{"compound": "porous methylated silica glass (SiCOH) containing two CH3 groups per three Si (modeled by Si27C18O45H54)", "system": "reaction Si-O + NH3 → Si-NH2 + H-O of one molecule with one Si-O bond, state: TS, site: one bond picked for low ETS, r = 1.64 Å, attacked Si coordination: 3 O + 1 C, leaving O coordination: 2 Si at 128° to the bond", "method": "r²SCAN+rVV10", "remark": "the glass is a bond-switching model", "Bader charge on Si at the site of attack [e]": 3.12, "QTAIM charge of the leaving O atom [e]": -1.56, "Bader charge of the nitrogen from the molecule [e]": -1.47, "net Bader charge on the transferring H [e]": 0.56}
{"compound": "non-crystalline SiC hydrogenated to 42 at.% H (cell formula Si40C44H60)", "system": "reaction Si-Si + HCl → Si-Cl + H-Si of one molecule with one Si-Si bond, at one 2.4 Å bond picked for a low transition state, with the attacked Si bonded to 3 C and 1 Si, and the leaving Si to 3 C and 1 Si at angles of 96°, 101° and 118° to the bond, at the transition state", "method": "r²SCAN+rVV10", "remark": "the glass is a bond-switching model", "Bader charge on Si at the site of attack [e]": 2.44, "QTAIM charge of the leaving Si atom [e]": 2.30, "Bader charge of the chlorine from the molecule [e]": -0.57, "net Bader charge on the transferring H [e]": -0.23}